Computed values

Q: What does r2SCAN+rVV10 give for orthorhombic CsBaSb [Pnma]?
A: The mean refractive index change per unit pressure is 33.15 10⁻³ per GPa, the stress-optical constant C_max is 43.98 per TPa, the largest longitudinal-mode acousto-optic figure of merit is 74.1 10⁻¹⁵ s³/kg and the maximum Brillouin figure of merit n⁷p²/(ρv) is 512.9 10⁻⁹ m² s/kg.

Task: estimate the r2SCAN+rVV10 result for monoclinic AgCuHgI2Br2 [C2].
Answer: mean refractive index change per unit pressure 46.25 10⁻³ per GPa, stress-optical constant C_max 229.6 per TPa, largest longitudinal-mode acousto-optic figure of merit 214.81 10⁻¹⁵ s³/kg and maximum Brillouin figure of merit n⁷p²/(ρv) 2630.6 10⁻⁹ m² s/kg

Task: estimate the r2SCAN+rVV10 result for RuPb2H6 [Fm-3m].
Answer: mean refractive index change per unit pressure 23.57 10⁻³ per GPa, stress-optical constant C_max 66.7 per TPa, largest longitudinal-mode acousto-optic figure of merit 97.53 10⁻¹⁵ s³/kg and maximum Brillouin figure of merit n⁷p²/(ρv) 1552.6 10⁻⁹ m² s/kg

Task: estimate the r²SCAN result for orthorhombic Na5InO4 [Pmmn].
Answer: mean refractive index change per unit pressure -1.45 10⁻³ per GPa, stress-optical constant C_max 5.59 per TPa, largest longitudinal-mode acousto-optic figure of merit 0.90 10⁻¹⁵ s³/kg and maximum Brillouin figure of merit n⁷p²/(ρv) 12.2 10⁻⁹ m² s/kg

Task: estimate the r2SCAN+rVV10 result for rhombohedral K4PN3 [R3].
Answer: mean refractive index change per unit pressure 2.31 10⁻³ per GPa, stress-optical constant C_max 15.1 per TPa, largest longitudinal-mode acousto-optic figure of merit 1.30 10⁻¹⁵ s³/kg and maximum Brillouin figure of merit n⁷p²/(ρv) 76.1 10⁻⁹ m² s/kg

Q: What does r2SCAN+rVV10 give for Ba2PI [R-3m]?
A: The mean refractive index change per unit pressure is 30.62 10⁻³ per GPa, the stress-optical constant C_max is 17.5 per TPa, the largest longitudinal-mode acousto-optic figure of merit is 37.6 10⁻¹⁵ s³/kg and the maximum Brillouin figure of merit n⁷p²/(ρv) is 810.7 10⁻⁹ m² s/kg.

Q: What does r2SCAN+rVV10 give for triclinic RbSi4(SeH)3Se7 [P1]?
A: The mean refractive index change per unit pressure is 109.27 10⁻³ per GPa, the stress-optical constant C_max is 50.07 per TPa, the largest longitudinal-mode acousto-optic figure of merit is 195.4 10⁻¹⁵ s³/kg and the maximum Brillouin figure of merit n⁷p²/(ρv) is 1919.6 10⁻⁹ m² s/kg.

Q: What does r2SCAN+rVV10 give for trigonal RbNa2Nb3O9 [P3c1]?
A: The mean refractive index change per unit pressure is 9.75 10⁻³ per GPa, the stress-optical constant C_max is 132.9 per TPa, the largest longitudinal-mode acousto-optic figure of merit is 26.29 10⁻¹⁵ s³/kg and the maximum Brillouin figure of merit n⁷p²/(ρv) is 1383.3 10⁻⁹ m² s/kg.

Q: What does r2SCAN+rVV10 give for orthorhombic tellurium dioxide (TeO2) [Fdd2]?
A: The mean refractive index change per unit pressure is 19.28 10⁻³ per GPa, the largest longitudinal-mode acousto-optic figure of merit is 27.5 10⁻¹⁵ s³/kg and the maximum Brillouin figure of merit n⁷p²/(ρv) is 360.5 10⁻⁹ m² s/kg.

Q: What does r2SCAN+rVV10 give for orthorhombic Sr4H4I3Br [Pmm2]?
A: The mean refractive index change per unit pressure is 41.29 10⁻³ per GPa, the stress-optical constant C_max is 22.52 per TPa, the largest longitudinal-mode acousto-optic figure of merit is 94.9 10⁻¹⁵ s³/kg and the maximum Brillouin figure of merit n⁷p²/(ρv) is 489.6 10⁻⁹ m² s/kg.

Q: What does r2SCAN+rVV10 give for tetragonal LuBi2O4I [P4/mmm]?
A: The mean refractive index change per unit pressure is 9.29 10⁻³ per GPa, the stress-optical constant C_max is 16.76 per TPa, the largest longitudinal-mode acousto-optic figure of merit is 21.14 10⁻¹⁵ s³/kg and the maximum Brillouin figure of merit n⁷p²/(ρv) is 534 10⁻⁹ m² s/kg.

Q: What does r²SCAN give for tetragonal Sr2H2IBr [P4mm]?
A: The mean refractive index change per unit pressure is 32.67 10⁻³ per GPa, the stress-optical constant C_max is 18.66 per TPa and the largest longitudinal-mode acousto-optic figure of merit is 72.2 10⁻¹⁵ s³/kg.